Computed values

CaF2-type platinum dialuminide, Ir dopant on a Pt site, 1 of 8 replaced | SevenNet-0 (machine-learned potential) | substitution energy E_sub 0.55 eV
MnPtS2O8 in C2/m, #12 | HSEsol | largest atomic spin magnetic moment 4.560 μ_B
Ti2Nb2In in C2/m, #12, (110) surface plane, 12.7 Å thick film | PET-OMAD-S (machine-learned potential) | surface formation energy 1.86 J/m²
PtCuAl, film, in (110) orientation,, approximately 8 Å thick | LDA | workfunction 4.87 eV
Mn2Fe4MgZnN2 in I4/mmm | HSEsol | computed bandgap energy 0.00 eV
SnSi7C2Ge6 in Imm2, neutral Cu interstitial, 32-atom cell, from the pure elements | N12 (remark: doubtful: it includes the strain energy of another functional's geometry) | formation enthalpy -0.51 eV
YNiCu, film, in (110) orientation,, thickness: approx. 9 Å, indexing: ordered cell, substitution: Zn for outermost Cu | r²SCAN | average DOS within approximately ±0.2 eV of the Fermi level 0.657 states/eV per atom
Al7PAs6 in R3m, #160, neutral vacancy on the As sublattice (site 6 of 6), 42-atom supercell, referenced to the pure elements | r²SCAN+rVV10 (remark: doubtful: it includes the strain energy of another functional's geometry) | formation enthalpy 4.54 eV
CoRh4 in I4/m, #87 | HSE12s | computed bandgap energy 0.00 eV
TaW3S5Te3 in Pm, P substituting for S (site 2 of 5), 1 in 10 | optB88-vdW | average DOS within approximately ±0.4 eV of the Fermi level 0.371 states/eV per atom
Ga3AlPAs3 in P3m1, neutral Ga vacancy (next to 3 As and 1 P), 32-atom cell | M06-SX (remark: doubtful: a hybrid seldom loses a moment, so this one has probably kept a false state from its start) | computed max. energy gap near E_F 1.306 eV | computed highest occupied to lowest unoccupied eigenvalue gap 0.000 eV | total spin moment per cell 0.000 μ_B | largest atomic spin magnetic moment 0.000 μ_B
Sc2Hf3NbN6 in C2/m, #12, P dopant on a N site (site 1 of 2), 1 of 18 replaced | HSE06 | average DOS within approximately ±0.4 eV of the Fermi level 0.212 states/eV per atom